Calculated properties

We ran r²SCAN+U on defect chalcopyrite cadmium thiogallate and found that its E_f is -0.8 eV per atom.

We ran r2SCAN on tetragonal TiTa₂B₂ (space group #127) and found that its E_f is -0.7 eV per atom.

When Sr3Sc4O9 (space group R32) is calculated with r²SCAN+rVV10, the E_f is -3.6 eV per atom.

When LaZnAl (space group C2/m) is calculated with r2SCAN, the E_f is -0.5 eV per atom.

When AlSiCN (space group Pmc21) is calculated with r2SCAN, the E_f is -0.8 eV per atom.

When hexagonal Zr₅NiSb₃ (space group #193) is calculated with r2SCAN, the E_f is -0.8 eV per atom.

When LiNO3 (R-3c) is measured, the formation enthalpy is -115.47 kcal/mol (298 K). We ran r²SCAN+rVV10 on rhombohedral LiNO₃ (lithium nitrate) (space group #167) and found that its E_f is -1.1 eV per atom.

We ran r²SCAN+U on monoclinic NiGeO₂ (space group #4) and found that its E_f is -1.1 eV per atom.

When orthorhombic CsBaBi (space group #62) is calculated with r²SCAN+rVV10, the E_f is -0.9 eV per atom.

We ran r2SCAN on SrCaH4 (space group P21/m) and found that its E_f is -0.7 eV per atom.

We ran r2SCAN on tetragonal Fe₄Pt (space group #87) and found that its E_f is -0.2 eV per atom.

When orthorhombic SrDy₂O₄ (space group #62) is calculated with r2SCAN, the E_f is -3.7 eV per atom.

When triclinic Fe₁₉Si₁₂O₄₈ (space group #2) is calculated with r²SCAN+U+rVV10, the E_f is -2.3 eV per atom.

When MgZr2H6 (space group R-3m) is calculated with r2SCAN, the E_f is -0.5 eV per atom.

In the lab, BaI2 (Pnma) shows a formation enthalpy of -602 kJ/mol (298 K). When cubic BaI₂ (barium iodide) (space group #225) is calculated with r2SCAN, the E_f is -2.1 eV per atom.

We ran r2SCAN on tetragonal Ru₄Ir₅ (space group #139) and found that its E_f is 0.0 eV per atom.

We ran r2SCAN on NiPdSi (space group P-62m) and found that its E_f is -0.6 eV per atom.

When orthorhombic BaPd₂In (space group #59) is calculated with r2SCAN, the E_f is -0.7 eV per atom.

We ran r²SCAN+U on orthorhombic Gd₃CuO₆ (space group #36) and found that its E_f is -3.0 eV per atom.

When rhombohedral Hf₄C₃P (space group #166) is calculated with r2SCAN, the E_f is -1.2 eV per atom.

We ran r2SCAN on rhombohedral V₅Ga₂C₃ (space group #166) and found that its E_f is -0.6 eV per atom.

When ZrSiO4 (I41/amd) is measured, the formation enthalpy is -3.5125 eV/atom (zircon, 298 K). When tetragonal ZrSiO₄ (zirconium silicate) (space group #141) is calculated with r2SCAN, the E_f is -3.4 eV per atom.

We ran r²SCAN+rVV10 on elpasolite Cs2LiLaBr6 (space group Fm-3m) and found that its E_f is -2.1 eV per atom.

We ran r²SCANh on monoclinic FeAsS (iron arsenic sulfide) (space group #14) and found that its E_f is -0.2 eV per atom.

When BeAlSiO4(OH) (P21/c) is measured, the formation enthalpy is -2533 kJ/mol (euclase, 298 K). We ran r2SCAN on euclase (BeAlSiO₄(OH)) and found that its E_f is -2.8 eV per atom.

We ran r2SCAN on Hg3In2Te6 (space group C2) and found that its E_f is -0.3 eV per atom.

We ran r2SCAN on orthorhombic Ca₃AsN (space group #62) and found that its E_f is -1.3 eV per atom.

When orthorhombic Th₂Rh₃Sn₅ (space group #36) is calculated with r2SCAN, the E_f is -0.7 eV per atom.

When monoclinic AgZnInTe₃ (space group #8) is calculated with r2SCAN, the E_f is -0.4 eV per atom.

When rhombohedral Sc₂GeTe₄ (space group #166) is calculated with r²SCAN+rVV10, the E_f is -1.0 eV per atom.

When tetragonal Cu₃SiTe₄ (space group #121) is calculated with r²SCAN+rVV10, the E_f is -0.1 eV per atom.

We ran HSE06 on monoclinic K₂CoPt₂S₄ (space group #12) and found that its E_f is -0.9 eV per atom.